Computed values

When the etch step (*N)3Si(NH2) + HF(g) + H2O(g) → (*N)3SiF + H2O(g) + NH3(g) (HF replacing NH2, with H2O as the proton's relay) on Si3N4 (amorphous, surface NH2: 4.3 nm⁻², surface NH: 4.3 nm⁻²) (at the Si atom initially coordinated to four N atoms at 1.73, 1.73, 1.79 and 1.79 Å, breaking the 1.73 Å bond, 1.16 nm² supercell) is calculated with r2SCAN+rVV10 (remark: its edge-sharing tetrahedra may be unusually reactive; one patch of a glass that a learned potential made; one site of one small amorphous model; the surface is metastable, as it has a lower form), the calculated band gap Eg of the thin slab after reaction (surface states included, any gas-phase product removed) is 3.88 eV.
When the reaction Si-H* + GaEt3 → Si-GaEt2* + C2H6 (ligand exchange on a hydrogen-ended surface) on Si(100)-(2×1) with a monolayer of hydrogen (one H on every dimerized Si) (calculated in a cell of 1.18 square nanometers) is calculated with HSE06-D3(BJ)//r2SCAN+rVV10 (remark: its k-points omit Γ, so the gap may be too wide), the calculated E_LUMO − E_HOMO of the thin slab before the step (surface states counted) is 2.12 eV, the E_HOMO (slab, vs. vacuum, before reaction) is -5.50 eV, the E_LUMO of the slab vs. vacuum (before the step) is -3.38 eV, the calculated transition-state bandgap of the thin slab with surface states included is 2.12 eV, the calculated band gap of the thin slab after the reaction step (surface states included, any gas-phase product removed) is 2.12 eV and the vacuum-aligned highest occupied eigenvalue of the slab in the final state without any gas-phase product is -5.22 eV.
We ran HSE06-D3(BJ)//r2SCAN+rVV10 on the etch step (*O)SiF3 + CH3F(g) → *OCH3 + SiF4(g) (CH3F breaking the last Si-O back bond; once the site has reacted with 1 HF) on amorphous SiO2 with 4.1 F per nm² (at the Si that starts bonded to F at 1.56, F at 1.57, F at 1.57 and O at 1.61 Å, whose 1.61 Å bond breaks, 1.45 nm² cell) (remark: one edge is a state of the slab's back; one patch of a glass that a learned potential made; one site of one small amorphous model; the surface is metastable, as it has a lower form) and found that its calculated thin-slab energy gap before the reaction step, taking surface states into account is 7.63 eV, its HOMO level of the slab before the etch step (E_vac = 0) is -9.85 eV, its energy of the lowest unoccupied state of the initial slab, referenced to vacuum is -2.22 eV, its calculated transition-state bandgap of the thin slab with surface states is 4.80 eV, its calculated band gap Eg of the thin slab after reaction (surface states included, any gas-phase product removed) is 6.97 eV and its vacuum-aligned highest occupied level of the product slab, free of gaseous products is -9.02 eV.
When the etch step (*Ge)GeH3 + H(g) → *Ge• + GeH4(g) (H• breaking the last Ge-Ge back bond; once the site has reacted with 2 H2) on H-terminated Ge(111) (one H per surface Ge atom) (computational cell spanning 1.25 nm² in the surface plane) is calculated with HSE06-D3(BJ)//r2SCAN+rVV10 (remark: its k-points omit Γ, so the gap may be too wide; may include the relief of strain in an etched pit), the calculated band gap Eg of the thin slab after reaction (surface states included, any gas-phase product removed) is 0.63 eV, the vacuum-aligned highest occupied level of the product slab, free of gaseous products is -4.72 eV and the E_LUMO of the reacted slab (E_vac = 0, any gas product removed) is -4.08 eV.
We ran r2SCAN+rVV10 on the etch step (*Ge)(*GeH)(*Si)Si(OH) + H2O(g) + H2O(g) → (*GeH)(*Si)Si(OH)2 + *GeH + H2O(g) (H2O breaking the Si-Ge back bond, with a second H2O as the proton's relay) on Si0.5Ge0.5(100), with OH on each dimer's Si and H on its Ge, on alternate sides of the row (at the Si that starts bonded to O at 1.66, Si at 2.36, Ge at 2.39 and Ge at 2.47 Å, whose 2.39 Å bond breaks, 1.22 nm² cell) (remark: its k-points omit Γ, so the gap may be too wide; one random arrangement of the alloy) and found that its calculated thin-slab energy gap before the reaction step, taking surface states into account is 1.49 eV, its calculated transition-state bandgap of the thin slab with surface states is 1.38 eV and its calculated band gap Eg of the thin slab after reaction (surface states included, any gas-phase product removed) is 1.61 eV.
We ran HSE06-D3(BJ)//r2SCAN+rVV10 on the reaction HfCl4 → HfCl3* + Cl* (dissociative adsorption) on non-crystalline HfO2 with an adsorbate-free surface (calculated in a cell of 1.19 square nanometers) (remark: one patch of a glass that a learned potential made) and found that its calculated E_LUMO − E_HOMO of the thin slab before the step (surface states counted) is 5.28 eV, its E_HOMO (slab, vs. vacuum, before reaction) is -7.80 eV, its E_LUMO of the slab vs. vacuum (before the step) is -2.52 eV, its calculated transition-state bandgap of the thin slab with surface states included is 5.42 eV and its calculated thin-slab Eg including surface states in the adsorbed-product state is 5.37 eV.